r2SCAN+rVV10 run on NaThMg2P2N (space group P4/nmm) finished: magnetic moment = 0.00 μB/atom
r2SCAN+rVV10 run on trigonal Se₂₈Ta₁₅ (space group #150) (remark: the magnetic order is undecided) finished: magnetic moment = 0.00 μB/atom
DFT-r2SCAN run on Sc5SeS4 (space group R-3m) finished: magnetic moment = 0.00 μB/atom
DFT-r2SCAN run on Zr2In2C (space group P-3m1) finished: magnetic moment = 0.00 μB/atom